Calculated properties

bixbyite Y₂O₃, defect pair of the O self-interstitial and Ge replacing Y (Oᵢ–Ge(Y)), charge 0, spin 1/2, on the Y site with 6 O at a mean 2.28 Å, about C1 symmetry, nucleus: Y with 7 O at 2.18 to 2.61 Å, 2.18 Å from the atom with the most spin by HSE06 (remark: this charge is never the stable one; the isotropic part lacks core polarization) → isotropic HFCC of ⁸⁹Y 2.89 MHz, anisotropic ⁸⁹Y hyperfine parameter b (A∥ = a + 2b) -0.46 MHz